DFT results

Within r2SCAN, a neutral O vacancy (V$_{O}$) in strontium metaniobate (P2$_1$/c) is found to have a change of the net moment by a vacancy of 0.33 μB.
digallium trisulfide (I-4) was studied in r2SCAN+rVV10, where its shear modulus equals 26 GPa and its Young's modulus equals 64 GPa.
Within HSEsol, BaZn3O4 (P21/m) is found to have a net magnetic moment of 0.00 μB/atom.
Within r2SCAN, H in an interstitial position (H$_{i}$) in Ni$_2$BeGe (Fm-3m) is found to have a binding energy of one added H atom of -1.25 eV, a volume that one added H atom takes up of 4.1 Å³ and a change of the cell's net moment with one H atom added of 0.00 μB.